First-principles data

| crystal | space group | method | result |
|---|---|---|---|
| Pb7Se8Sn | Fm-3m, cubic | PBEsol | incompressibility 54 GPa |
| Ag2Te3 | Immm, orthorhombic | r²SCAN | average volume per atom 28.8 Å³ per atom |